According to PBEsol with a finer k-mesh on r²SCAN+rVV10 geometries, a shorted FeCAP made of (001)-oriented Pca21 Hf₀.₅Zr₀.₅O₂ and W(110) electrodes (thickness 8 cation layers, ordered alloy, in-plane biaxial strain -2%, bcc-W strained to the film's lattice, single domain, abrupt interfaces, cubic fluorite as the polarization reference) (remark: the same calculation in r2SCAN+rVV10 missed its lab check; includes any change in the interface's bonding) has a change in electron Schottky barrier height on polarization reversal (P away from minus toward the electrode) of -0.18 eV.